DFT results

scalar-relativistic MP2 gives the helium–bromine neutral-atom pair in isolation (zero of energy at infinitely separated atoms, lowest electronic state obtained) (remark: not checked against measurements) an interaction energy at a separation of 0.7 Å of 61.99 eV, an interaction energy at a separation of 0.8 Å of 38.39 eV, an interaction energy at a separation of 0.9 Å of 25.06 eV, an interaction energy at a separation of 1 Å of 17.24 eV, an interaction energy at a separation of 1.1 Å of 12.04 eV and an interaction energy at a separation of 1.2 Å of 8.506 eV.